Within DFT-r2SCAN, In substituting for Sn in Ba3LaSn2O9 (P-3m1) (1 in 4) is found to have a density of states within about 0.4 eV of the Fermi level of 0.701 states/eV per atom.
Within BEEF-vdW, BaLa₃Ag₄ (P4/mmm) is found to have a density of states within about 0.4 eV of the Fermi level of 1.093 states/eV per atom.
Within vdW-DF-cx, MgNbZn₂ (P4/mmm) is found to have a density of states within about 0.4 eV of the Fermi level of 0.347 states/eV per atom.
Y₂AuAg₃ (P4mm) was studied in DFT-r2SCAN, where its density of states within about 0.4 eV of the Fermi level equals 0.342 states/eV per atom.
Within AM05, Ta₅W₂CN₆ (P3m1) is found to have a density of states within about 0.4 eV of the Fermi level of 0.305 states/eV per atom.
Within DFT-r2SCAN, Ir incorporated on the Ti sublattice (IrTi) (3-fold site) in Ti₈C₅ (R3̄m) (on 1 of 16 sublattice sites) is found to have a density of states within about 0.4 eV of the Fermi level of 0.492 states/eV per atom.
Hf substituting for Ti in Ti2Nb2C3N (R-3m) (1 in 8) was studied in vdW-DF3-opt1, where its density of states within about 0.4 eV of the Fermi level equals 0.346 states/eV per atom.
Al incorporated on the Zn sublattice (AlZn) (site 2 of 2) in Pd₁₂Zn₃Bi (P4/mmm) (on 1 of 6 sublattice sites) was studied in DFT-r2SCAN, where its density of states within about 0.4 eV of the Fermi level equals 0.714 states/eV per atom.
Within r²SCAN+SOC, Cd incorporated on the Ag sublattice (CdAg) (site 2 of 2) in MgAg₂AsS₄ (I4̄) (on 1 of 8 sublattice sites) is found to have a density of states within about 0.4 eV of the Fermi level of 0.219 states/eV per atom.
Within v2-sregTM, CaAu₆Si₂ (P4/mmm) is found to have a density of states within about 0.4 eV of the Fermi level of 0.300 states/eV per atom.
SnGe7 (R3) was studied in GFN1-xTB (tight binding), where its density of states within about 0.4 eV of the Fermi level equals 0.321 states/eV per atom.
Ta₂ZnBr₂Cl₄ (C2/m) was studied in rev-vdW-DF2 (remark: doubtful: the average over energy may be far from the value at the Fermi level itself, and can even change the other way), where its density of states within about 0.4 eV of the Fermi level equals 0.336 states/eV per atom.
Within vdW-DF-cx, ScNi8Au3 (R3m) (remark: doubtful: the average over energy may be far from the value at the Fermi level itself, and can even change the other way) is found to have a density of states within about 0.4 eV of the Fermi level of 1.138 states/eV per atom.
MgNi₂ (Fd3̄m) was studied in DFT-r2SCAN, where its density of states within about 0.4 eV of the Fermi level equals 0.859 states/eV per atom.
PdRhAg (P2/m) was studied in BEEF-vdW, where its density of states within about 0.4 eV of the Fermi level equals 1.388 states/eV per atom.
Within r²SCAN+SOC, GeSiC (P1) is found to have a density of states within about 0.4 eV of the Fermi level of 0.137 states/eV per atom.
Sc incorporated on the Nb sublattice (ScNb) in beta-W-type Nb₃In (on 1 of 24 sublattice sites) was studied in HSE12s, where its density of states within about 0.4 eV of the Fermi level equals 0.914 states/eV per atom.
V₄NiPd₂ (Cmmm) was studied in DFT-r2SCAN, where its density of states within about 0.4 eV of the Fermi level equals 1.066 states/eV per atom and its energy of mixing from V4Ni3 and V4Pd3 in the P6/mmm structure equals 3.385 meV/atom.
Within DFT-r2SCAN, a neutral Ni-on-Ge antisite in La2Ni2GeSi (P4mm) (24-atom cell) is found to have a density of states within about 0.4 eV of the Fermi level of 0.762 states/eV per atom.
Within DFT-PBEsol, neutral antisite Y on the Al sublattice (YAl) in CaY₂AlO (P4/mmm) (calculated in a cell of 30 atoms) is found to have a density of states within about 0.4 eV of the Fermi level of 0.675 states/eV per atom.
Within DFT-r2SCAN, BaBiSb (C2/c) is found to have a density of states within about 0.4 eV of the Fermi level of 0.470 states/eV per atom.
A neutral C interstitial defect (Cᵢ) in Fe₅Al₂ (R3̄m) (calculated in a cell of 28 atoms) was studied in DFT-PBEsol, where its density of states within about 0.4 eV of the Fermi level equals 0.732 states/eV per atom, its spin polarisation near the Fermi level equals -14.62 %, its net spin moment of the cell equals 37.63 μB and its largest spin moment on one atom equals 2.403 μB.
Within DFT-PBEsol, CsK₃Mg₂Pb₂ (Pm) is found to have a density of states within about 0.4 eV of the Fermi level of 0.476 states/eV per atom.
InAl₅N₅As (P3m1) was studied in DFT-PBEsol, where its density of states within about 0.4 eV of the Fermi level equals 0.121 states/eV per atom.